First-principles data

Formula & Symmetry & Case & Functional & Result \\
\hline
GdOs2Si2 & I4/mmm & - & r2SCAN+rVV10 & electronic density of states near the Fermi level (within about 0.2 eV) 0.548 states/eV per atom; DOS spin polarization near E_F -11.84 %; highest spin moment of any atom 6.824 μB \\
fluorite-type LaH2 & Fm-3m & started as I4/mmm & PW91 & electronic density of states near the Fermi level (within about 0.2 eV) 0.328 states/eV per atom; average band velocity magnitude at E_F 4.961 10⁵ m/s; relative energy (fluorite-type polymorph taken as zero) 0.94 meV atom⁻¹ \\